First-principles data

r²SCAN gives In (space group I-43d) a density of states within about 0.2 eV of the Fermi energy of 0.478 states/eV per atom.
GGA-PBE predicts that the (11-20) surface of HfMoC (space group P3m1) (7.8 Å film) has a density of states within about 0.2 eV of the Fermi energy of 0.787 states/eV per atom.